DFT results

With DFT (r2SCAN), we obtain for Sn at a Σ = 11 (332)[1-10] symmetric tilt GB in body-centred cubic Mo (one Mo atom replaced by solute per 0.93 nm² of GB, 2.5 Å from the boundary plane) (remark: this method missed its lab check) an energy change on moving the solute from a substitutional site in bulk Mo to the segregation site of -0.61 eV.